Computed values

Crystal; Space group; Case; Method; Result
InCd2LiTe3Se; No. 8; -; PBEsol; "longitudinal sound velocity vl (polycrystalline) 3.101 km s⁻¹; transverse wave speed cT in a polycrystalline solid 1.547 km s⁻¹; Debye temperature from elastic constants 163.6 K"
ScAlN2; P4/nmm; at 4.5 GPa; HSE06; relative volume variation -1.874 %
Mg2PbS3; P-3m1; -; r2SCAN+SOC; mean atomic volume 20 A^3/atom
Ga5CuY; No. 123; -; vdW-DF-C09; ΔEf -0.3 eV atom⁻¹